{"compound": "TiAu intermetallic", "system": "(100) film, about 14 Å thick, with silver in place of the outermost gold", "method": "HSE12s", "magnetization M [μB/atom]": 0.81}
{"compound": "V2IrTe6", "space_group": "C2/m", "system": "(100) surface, 9.6 Å film", "method": "DFT (PBEsol)", "magnetization M [μB/atom]": 0.33}
{"compound": "RhPdNiAl intermetallic", "space_group": "F-43m, cubic", "system": "(110) face, 6.3 Å thick", "method": "HSE12s", "magnetization M [μB/atom]": 0.46}
{"compound": "CoPt2Cu", "space_group": "P4/mmm", "system": "(110) surface, 3.8 Å film", "method": "HSE06 hybrid DFT", "remark": "doubtful: the cells may be in different spin or electronic states, so their differences needn't come from the stated change", "magnetization M [μB/atom]": 0.73}
{"compound": "GdZn2Al2 intermetallic", "space_group": "Fmmm, orthorhombic", "method": "HSE06 hybrid DFT", "magnetization M [μB/atom]": 1.42}
{"compound": "MoMn2Ga", "space_group": "Fm-3m", "method": "r²SCAN+SOC", "remark": "doubtful", "magnetization M [μB/atom]": 1.37}
{"compound": "Ba2CaRuO6", "space_group": "Fm-3m", "system": "(110) surface, 8.8 Å film", "method": "r2SCAN meta-GGA", "remark": "not the ground state", "magnetization M [μB/atom]": 0.20}
{"compound": "BaCu2O14Si4Sr3", "space_group": "Cm, monoclinic", "method": "r2SCAN meta-GGA", "magnetization M [μB/atom]": 0.08}